According to r²SCAN, KNaCaPb (space group F-43m, No. 216) has a formation enthalpy of -0.3 eV per atom. At the r²SCAN+U level, sodium vanadium jarosite (NaV3(SO4)2(OH)6) shows a crystallographic density D_x of 3.03 g/cm³ and a decomposition energy (negative if stable) of -22 meV per atom.